{"formula": "orthorhombic Bi₂Sr₂O₅", "sg": "#62", "xc": "SG4", "calculated maximum gap around the Fermi energy [eV]": 2.221, "calculated HOMO-LUMO gap [eV]": 2.221}
{"formula": "tetragonal Pb₂BaF₅I", "sg": "#129", "case": "Sn incorporated on the Pb sublattice (4-fold site), 1 in 8", "xc": "DSH", "calculated maximum gap around the Fermi energy [eV]": 4.604, "calculated HOMO-LUMO gap [eV]": 4.604}